Calculated properties

r2SCAN gives a nitrogen atom occupying an oxygen lattice site (NO) (next to 2 Cu) in CuBa$_2$O$_3$ (Immm, orthorhombic) (doped with 6.67% nitrogen) a lattice constant a of 3.790 Å, a lattice constant b of 4.163 Å, a lattice constant c of 13.03 Å, a mean distance from the doped site to its 2 nearest neighbours of 1.983 Å and a change in volume per atom of 0.635 %.

r2SCAN predicts that PdCoLaSb$_2$ (P4/nmm, tetragonal) has a density of states within about 0.2 eV of the Fermi level of 0.432 states/eV per atom.

PBEsol+DMFT predicts that V$_3$N$_2$ (0001) (R$\bar{3}$c, rhombohedral) (7.1 Å slab) has a largest lasting moment of a d shell in the paramagnet of 0.363 μB, a largest instantaneous moment of a d shell of 1.806 μB and a mass enhancement of the quasiparticles of 1.397.

SOGGA gives the (100) surface of Zr2Ni2Sn (P42/mnm) (3.5 Å film) (remark: doubtful: it includes the strain energy of another functional's geometry) a surface energy of 2.2 J/m².

PBEsol predicts that rocksalt AmP (001) (16.8 Å slab) has a surface energy of 0.9 J/m².

PBEsol gives RhAsP (P21) an energy of formation of -0.6 eV per atom.

HISS predicts that the (101) surface of delta′-Ti2N (I41/amd) (14.9 Å film) has a computed band gap of 0.0 eV.

r2SCAN+D4 gives a phosphorus atom occupying an arsenic lattice site (PAs) (site 1 of 7) in Al$_4$In$_3$As$_7$ (Cm, monoclinic) (1 out of 21) a computed widest gap near the Fermi level of 1.200 eV and a computed gap between filled and empty levels of 1.200 eV.

HISS gives the (001) surface of CoCr2Se4 (C2/m) (16.3 Å film) a net moment of 1.0 μB per atom.

MACE-MPA-0 (machine-learned potential) gives Cd$_2$Mg$_2$S$_3$Se (Pmmm, orthorhombic) a bulk modulus of 72 GPa.

HSE12s gives layered perovskite TiLaNaO$_4$ (100) (3.7 Å slab) a computed smallest direct gap of 5.430 eV.

MACE-MPA-0 (machine-learned potential) gives ordered Al$_{0.25}$Ga$_{0.75}$O (C2, monoclinic) a volume of 13 Å³ per atom.